Calculated properties

Task: estimate the DFT-PBEsol result for ScNbB2 (space group Pmc21, #26).
Answer: calculated band gap 0.00 eV

Task: estimate the PBE+D3(BJ) result for a nanosheet of SnBrI.
Answer: calculated band gap 2.25 eV

Q: What does optB86b-vdW give for MnP-type ZrTe (space group Pnma, #62)?
A: The calculated band gap is 0.00 eV.

Q: What does r²SCAN+D3(BJ) give for InTeI (space group P21/c, #14) (on the lattice of AuTeI)?
A: The calculated band gap is 1.03 eV.

Task: estimate the PBE0@PBE result for ordered Sn0.75Ge0.25O (space group Cm, #8).
Answer: calculated band gap 2.77 eV

Q: What does DFT-PBE give for KLiNb2O6 (space group R3m, #160) (+1.6% biaxial strain in the (0001) plane)?
A: The calculated band gap is 2.08 eV.

Q: What does rev-vdW-DF2 give for ordered Si0.5Ge0.4Sn0.1 (space group R3m, #160) (+1.6% biaxial strain in the (0001) plane)?
A: The calculated band gap is 0.00 eV.

Task: estimate the DFT-PBE result for Y2InN3 (space group P-3m1, #164) (+1% uniaxial strain along [0001]).
Answer: calculated band gap 0.67 eV

Task: estimate the DFT-r2SCAN result for In5GaPAs5 (space group P3m1, #156) (remark: doubtful: the gap is so narrow that the bands may be crossed or inverted).
Answer: calculated band gap 0.02 eV

Q: What does DFT (LDA) give for Li2TaOsO6 (space group R3)?
A: The calculated band gap is 0.00 eV.

Task: estimate the r²SCAN+D3(BJ) result for Bi2S3 (space group R-3m, #166) (+0.75% biaxial strain in the (0001) plane).
Answer: calculated band gap 0.96 eV
Experiment gives unstrained Bi2S3 (Pnma) a band gap of 1.3 eV (298 K).

Task: estimate the RPBE+D3 result for ordered GaTe0.25Se0.75 (space group P3m1, #156).
Answer: calculated band gap 0.48 eV

Task: estimate the DFT-PBEsol result for HfTa2C3 (space group Immm, #71) (+2.25% biaxial strain in the (001) plane).
Answer: calculated band gap 0.00 eV

Q: What does WC give for tetragonal WSi2 (-3.6% biaxial strain in the (001) plane, other dimensions held)?
A: The calculated band gap is 0.00 eV.
In the lab, WSi2 (hexagonal, P6222) shows a band gap of 0.4 eV (film, resistivity vs temperature).

Task: estimate the DFT-PBEsol result for Ta2Nb4C3 (space group P-3m1, #164) (+1.5% uniaxial strain along [1-100], other dimensions held).
Answer: calculated band gap 0.00 eV

Q: What does GW (G0W0@PBE) give for NaICl2 (space group R-3m)?
A: The calculated band gap is 4.13 eV.

Task: estimate the DFT-PBE result for Au3Cu3Sn2 (space group P-6m2, #187).
Answer: calculated band gap 0.00 eV

Q: What does PW91 give for BaCaHf2O6 (space group I-42m) (at 4.5 GPa)?
A: The calculated band gap is 4.12 eV.

Task: estimate the WC result for Zn4Se3O (space group Cm, #8).
Answer: calculated band gap 0.00 eV

Task: estimate the AM05 result for Y2ScAlO6 (space group P-6m2, #187).
Answer: calculated band gap 3.15 eV

Task: estimate the DFT-PBEsol result for SrPdGa3 (space group Cmcm, #63) (+1% uniaxial strain along [100]).
Answer: calculated band gap 0.00 eV

Q: What does DFT (LDA) give for Nb2CN (space group R-3m, #166) (+3.6% biaxial strain in the (0001) plane)?
A: The calculated band gap is 0.00 eV.

Q: What does HSE06@PBE give for 14H-SiC (space group P3m1, #156)?
A: The calculated band gap is 2.75 eV.
Experimentally, SiC (phase not stated) has a band gap of 3.0 eV (indirect, at low temperature).

Q: What does DFT-r2SCAN give for TaMo3S4Se4 (space group P3m1) (+2% biaxial strain in the (0001) plane)?
A: The calculated band gap is 0.00 eV.